Calculated properties

compound & symmetry & case & functional & remark & result \\
\hline
NbRu$_4$Al$_3$ & I4$_1$/amd, No. 141 & - & DFT (r2SCAN) & - & density 8.622 g/cm³; mean distance to the nearest neighbour 2.611 Å; lattice constant a 6.058 Å; lattice constant c 12.13 Å \\
Hf$_3$Ta$_2$WN$_6$ & P3m1, No. 156 & - & SevenNet-l3i5 (machine-learned potential) & - & elastic constant C44 114.0 GPa; Poisson's ratio (Hill average) 0.332; longitudinal speed of sound in a polycrystal 5.571 km/s; transverse speed of sound in a polycrystal 2.797 km/s; elastic Debye temperature 418.1 K \\
C46H54Si2 & P-1 & at 2 GPa & rVV10 & doubtful & electron effective mass 2.70 electron masses \\
La$_2$MnZnAs$_2$S$_2$ & P-4m2, No. 115 & +1% isotropic strain within the (100) plane & hybrid DFT (HSE06) & - & largest spin moment on one atom 4.245 μB \\